Calculated properties

## CS$_{2}$TaV [#156]
PET-OMat-S (machine-learned potential) results
remark: doubtful: it includes the strain energy of another functional's geometry
formation enthalpy: -0.85 eV per atom

## HfPtSSe$_{3}$ [#6]
rVV10 results
remark: without LO-TO splitting
top zone-centre optical mode: 353 1/cm

## Ba$_{2}$BiO$_{6}$Sb [#12]
DFT (LDA) results
remark: doubtful: it includes the strain energy of another functional's geometry
formation enthalpy: -2.37 eV per atom

## MgTaCo2 [Fm-3m]
DFT-r2SCAN results
electronic DOS in a window of about ±0.2 eV centered on the Fermi energy: 0.347 states/eV per atom
average v$_{F}$: 4.441 10⁵ m/s
spin polarization near E$_{F}$: 91.17 %
maximum local spin moment: 0.850 μ_B